Mg₃Pt₂Au (space group No. 123) (+1.5% biaxial strain in the (110) plane) was studied in HSE, where its calculated electronic band gap equals 0.00 eV.

MgCuAl (space group Imma) was studied in HSE, where its calculated electronic band gap equals 0.00 eV.

bcc SF6 (space group Im-3m) (at 4 GPa) was studied in HISS, where its calculated electronic band gap equals 10.93 eV.

SrTeO₄ (space group No. 166) was studied in PBEsol+U, where its calculated electronic band gap equals 0.49 eV.

K2NaLiSe2 (space group P-4m2) was studied in evGW@r²SCAN, where its calculated electronic band gap equals 4.78 eV.

Within OFR2, BaSrTiNbO6 (space group F-43m) (on the lattice of BaSrZrNbO6) is found to have a calculated electronic band gap of 0.00 eV.

Within N12, TaNb₂Mo₂Rh (space group No. 107) (at 12 GPa) is found to have a calculated electronic band gap of 0.00 eV.

KLiZnTe₂ (space group No. 119) was studied in HSE, where its calculated electronic band gap equals 2.40 eV.